Compound	Functional	Remark	Activation barrier from the separately adsorbed reactants [eV]
the reaction cyclo[C(C(C)(CH2))CCHC(CH2)CHCH]* + O* → cyclo[C(C(C)(CH2))CCC(CH2)CHCH]* + OH* on Ru(10-15)	optB88-vdW//rev-vdW-DF2	the same calculation in rev-vdW-DF2 missed its lab check; a lower minimum lies just before the saddle	1.54
surface reaction CH$_3$OH(ads) + O(ads) → CH$_3$O(ads) + OH(ads) on Mo(110)	optB88-vdW//rev-vdW-DF2	the same calculation in rev-vdW-DF2 missed its lab check; a lower minimum lies just before the saddle	0.19